Formula, Space group, System, Method, Remark, Result
alpha-alumina, R-3c, "P(Al), in its lowest form at each charge", DFT-HSE06, not checked against measurements, "defect level E(+2/0) − E_v, hydrostatic strain with ΔV/V₀ = -1.5% 4.904 eV; defect level E(+2/0) − E_v, hydrostatic strain with ΔV/V₀ = +1.5% 4.681 eV; thermodynamic transition level ε(+2/0) relative to the valence band maximum under -2% biaxial strain in the (001) plane 4.861 eV; thermodynamic transition level ε(+2/0) relative to the valence band maximum under +2% biaxial strain in the (001) plane 4.493 eV; (+2/0) charge transition level above the VBM at -1% strain under uniaxial stress along [100] 4.803 eV; (+2/0) charge transition level above the VBM at +1% strain under uniaxial stress along [100] 4.739 eV"
GaAs (gallium arsenide), -, "As(i), in its lowest form at each charge", DFT-HSE06, -, "defect level E(0/-1) − E_v, hydrostatic strain with ΔV/V₀ = -1.5% 0.916 eV; defect level E(0/-1) − E_v in the most stable orientation, uniaxially stressed along [110] to -1% strain 0.870 eV"
polar orthorhombic hafnium oxide, Pca2_1, "Ti(Hf), in its lowest form at each charge", DFT-HSE06, the supercell may bias an open shell's anisotropy; not checked against measurements, "defect level E(-1/-2) − E_v, hydrostatic strain with ΔV/V₀ = -1.5% 5.312 eV; defect level E(-1/-2) − E_v, hydrostatic strain with ΔV/V₀ = +1.5% 5.099 eV; thermodynamic transition level ε(-1/-2) relative to the valence band maximum under -2% biaxial strain in the (001) plane 5.357 eV; thermodynamic transition level ε(-1/-2) relative to the valence band maximum under +2% biaxial strain in the (001) plane 5.051 eV; (-1/-2) charge transition level above the VBM at -1% strain under uniaxial stress along [100] 5.196 eV; (-1/-2) charge transition level above the VBM at +1% strain under uniaxial stress along [100] 5.208 eV"
4H-silicon carbide, P6_3mc, "O(C)-O(C) complex, in its lowest form at each charge", DFT-HSE06, not checked against measurements, "defect level E(0/-1) − E_v, hydrostatic strain with ΔV/V₀ = -1.5% 3.088 eV; defect level E(0/-1) − E_v, hydrostatic strain with ΔV/V₀ = +1.5% 3.095 eV; thermodynamic transition level ε(0/-1) relative to the valence band maximum under -2% biaxial strain in the (001) plane 2.955 eV"